Computed values

| compound | space group | case | functional | remark | binding energy of the solute–vacancy pair (positive values mean binding) [eV] |
|---|---|---|---|---|---|
| ZrC | Fm-3m | Co migration by the vacancy mechanism, on C's site, paired with a vacancy of C | PBEsol on r2SCAN geometries | not checked against measurements | 0.44 |
| NbAl$_3$ | I4/mmm | Cd diffusion by exchange with a vacancy, occupying the Al lattice site, associated with a missing Al atom | DFT (r2SCAN) | not checked against measurements | -0.05 |